Calculated properties

According to r²SCAN+D3(BJ)-ATM, Ag1 Na1 Nb6 O16 (C2) has a CBM effective mass of 1.55 mₑ.
At the LDA level, Hf1 N2 Zn1 (I-42d) shows a CBM effective mass of 0.60 mₑ.
At the AM05 level, Ca2 O7 Sn2 Sr1 (I4/mmm) shows a CBM effective mass of 0.35 mₑ.
According to r²SCAN, Cd2Hg2ZnSe5 (Imm2) has a CBM effective mass of 0.04 mₑ.
According to PBEsol, F6 Ga1 K1 Sn1 (P312) has a CBM effective mass of 0.66 mₑ.
At the rMGGAC level, Ca1 Cd2 Se4 Zn1 (R3m) shows a CBM effective mass of 0.19 mₑ.
At the r²SCAN level, Lu1 Rb1 Te2 (P63/mmc) shows a CBM effective mass of 0.47 mₑ.
At the PBEsol level, As4 Ca1 Mg5 (P-3m1) shows a CBM effective mass of 0.35 mₑ.
At the r²SCAN+D4 level, BeHgZn2Te4 (P-4m2) shows a CBM effective mass of 0.11 mₑ.
According to PBEsol, YSc2InN4 (Pmmm) has a CBM effective mass of 0.27 mₑ.
According to r²SCAN, In1 Li2 O4 Rh1 (P2/m) has a CBM effective mass of 0.98 mₑ.
According to PBEsol, CdZrSeO6 (P312) has a CBM effective mass of 0.34 mₑ.
According to r²SCAN+D3(BJ), S5 Se3 Sn4 (P3m1) has a CBM effective mass of 0.61 mₑ.
At the rMS-RPBEl level, Li1 Ru1 Sn1 Ta1 (F-43m) shows a CBM effective mass of 0.43 mₑ.
According to MGGAC, InAl2S3 (C2/m) has a CBM effective mass of 0.71 mₑ.
At the optB88-vdW level, As2 Be1 Cd1 P2 Sr4 (Pm) shows a CBM effective mass of 0.13 mₑ.
At the BEEF-vdW level, Si1 Te4 Tl2 Zn1 (I-42m) shows a CBM effective mass of 0.43 mₑ.
At the r²SCAN+SOC level, H2 Hf1 Te1 (R3m) shows a CBM effective mass of 0.26 mₑ.
According to PBEsol, Se4 Sn1 Zn2 (P-42m) has a CBM effective mass of 0.09 mₑ.
According to r²SCAN+D3(BJ), As1 Br1 S1 (P63mc) has a CBM effective mass of 1.01 mₑ.
At the HSE06 level, Zr3PtS3Se5 (P3m1) shows a CBM effective mass of 0.61 mₑ.
At the SOGGA level, LiTiPdGa (F-43m) shows a CBM effective mass of 2.43 mₑ.
At the r²SCAN+SOC level, Al1 Ga1 P1 Sb1 (I212121) shows a CBM effective mass of 0.17 mₑ.
According to r²SCAN, Ag2SeI4 (I4/m) has a CBM effective mass of 0.67 mₑ.
At the PBEsol level, Cs2 Ge1 Hg1 Se4 (I-4) shows a CBM effective mass of 0.31 mₑ.
According to PBEsol, Cd2 Mg2 S3 Se1 (Imm2) (remark: doubtful) has a CBM effective mass of 0.30 mₑ.
According to r²SCAN, Na5 P1 S1 (P4/mmm) has a CBM effective mass of 0.20 mₑ.
According to LDA, HgZnS2 (Pmn21) has a CBM effective mass of 0.08 mₑ.
At the r²SCAN+D3(BJ)-ATM level, As1 Bi1 O1 Sr4 (I4mm) shows a CBM effective mass of 0.26 mₑ.
At the r²SCAN+D3(BJ) level, Mo2 S7 Se1 W2 (P3m1) shows a CBM effective mass of 0.63 mₑ.
According to PBEsol, CdInAlSe4 (I-4) has a CBM effective mass of 0.15 mₑ.
At the PBEsol level, Be4S3O (Cm) shows a CBM effective mass of 0.71 mₑ.